Computed values

| compound | space group | measured | method | shear modulus [GPa] | modulus of elasticity [GPa] | Poisson's ratio ν | density [g/cm³] | K [GPa] | A^U |
|---|---|---|---|---|---|---|---|---|---|
| orthorhombic CoCrP2 | Pmn2_1 | - | DFT (r2SCAN) | 105 | 257 | 0.22 | 5.81 | 151 | 0.20 |
| trigonal F6GaGeIn | P3m1 | - | r2SCAN+rVV10 | 13.0 | 32.0 | 0.23 | 4.20 | 9.1 | 5.5 |
| PbZrS3 | Pnma | - | DFT (r2SCAN) | 19.3 | 48.2 | 0.25 | 5.32 | 29.7 | 1.2 |
| tetragonal CrV2Zn | P4/mmm | - | DFT (r2SCAN) | 85.1 | 218 | 0.28 | 7.04 | 166 | 0.31 |
| orthorhombic AgBa2Zn2 | Amm2 | - | DFT (r2SCAN) | 12.1 | 31.1 | 0.29 | 5.49 | 23.5 | 1.1 |
| Cu3Zn7 | C2/m | - | DFT (r2SCAN) | 39.1 | 106 | 0.35 | 8.31 | 120 | 5.7 |
| triclinic CO7Sc2Si | P-1 | - | DFT (r2SCAN) | 73.7 | 190 | 0.29 | 3.62 | 150 | 0.46 |
| monoclinic Au2Cu3Pt2 | C2/m | - | DFT (r2SCAN) | 44.1 | 123 | 0.39 | 16 | 181 | 1.3 |
| monoclinic Ge2Ru | C2/m | - | DFT (r2SCAN) | 103 | 253 | 0.23 | 8.76 | 157 | 0.14 |
| orthorhombic Ag3Sc3Zr2 | Immm | - | DFT (r2SCAN) | 28.4 | 76.7 | 0.35 | 6.37 | 85.6 | 1.6 |
| orthorhombic BiInZr6 | Amm2 | - | DFT (r2SCAN) | 43.6 | 114 | 0.31 | 7.93 | 98.1 | 0.42 |
| HoIr2Si2 | I4/mmm | - | DFT (r2SCAN) | 115 | 288 | 0.25 | 12.4 | 193 | 0.16 |
| orthorhombic Ag2Ca | Imma | - | DFT (r2SCAN) | 16.9 | 46.1 | 0.36 | 6.15 | 54.1 | 0.58 |
| tetragonal GaMgY2 | P4/mmm | - | DFT (r2SCAN) | 33.4 | 83.4 | 0.25 | 4.53 | 55.2 | 1.9 |
| triclinic titanous chloride | P-1 | TiCl3 (phase not stated): density = 2.66 g/cm³ (298 K, printed as relative density) | r2SCAN+U+rVV10 | 10.9 | 27.3 | 0.25 | 2.66 | 16.9 | 1.8 |
| Sb2Te2S | R-3m | - | r2SCAN+rVV10 | 19.8 | 49.2 | 0.24 | 5.88 | 28.1 | 1.8 |